First-principles data

Formula & Symmetry & Case & Theory & Result \\
\hline
B2 O9 S2 & C2 & free-standing 2D crystal, 3L & rVV10 & theoretical band gap 6.40 eV \\
Co1 Hf2 Ni1 Si2 & R3m & - & HISS & D(E) averaged from about 0.4 eV below to about 0.4 eV above E_F 0.206 states/eV per atom; DOS spin polarization near E_F -92.17 %; largest on-site spin moment 1.494 μB \\